Computed values

According to GW (G0W0@r2SCAN), dolomite-type CaSn(BO3)2 (start: r²SCAN) has a theoretical electronic band gap of 7.03 eV.
According to HSEsol, Ca8Y7Bi8ZrSe32 (space group C2/m, No. 12) has a theoretical electronic band gap of 0.00 eV.
At the r2SCANh level, Bi15AlZr8O40 (space group P1, No. 1) shows a theoretical electronic band gap of 3.14 eV.
According to HSE, Zn2SeS (space group P-4m2) has a theoretical electronic band gap of 2.81 eV.
According to HSE, SrTe2S (space group P-421m) has a theoretical electronic band gap of 0.70 eV.
At the QSGW level, Cd5Te4S (space group R3m, No. 160) shows a theoretical electronic band gap of 1.70 eV.
At the r²SCAN level, full-Heusler Sr2AuBi shows a theoretical electronic band gap of 0.68 eV.
According to HSE, CsNdCdTe3 (space group Cmcm, No. 63) (remark: 4f levels left out) has a theoretical electronic band gap of 2.15 eV.
At the HSE level, Li3Nd2(BO3)3 (space group P21/c, No. 14) (remark: 4f levels left out) shows a theoretical electronic band gap of 6.47 eV.
According to r²SCAN, KC3O4N3 (space group P21/m) has a theoretical electronic band gap of 3.28 eV.
According to HSE, Ca3PI3 (space group I4132) has a theoretical electronic band gap of 2.97 eV.
At the HSE level, Ru2Zn2B (space group Cmcm, No. 63) shows a theoretical electronic band gap of 0.00 eV.
According to r²SCAN, CrB-type YCo has a theoretical electronic band gap of 0.00 eV.
According to HSE, SrPbO2 (space group P21/m, No. 11) has a theoretical electronic band gap of 1.88 eV.
According to HSE, Cs2LiSbBr6 (space group Fm-3m, No. 225) has a theoretical electronic band gap of 2.99 eV.
According to HSE, RbCr3O8 (space group C2/m, No. 12) has a theoretical electronic band gap of 3.08 eV.